Simulation summary

Mn diffusion along the Σ5(310)[001] STGB in fcc Ir
functional: PBEsol
remark: the same calculation in r2SCAN missed its lab check
barrier to manganese migration by an interstitial or interstitialcy mechanism along [1$\bar{3}$0]: 1.54 eV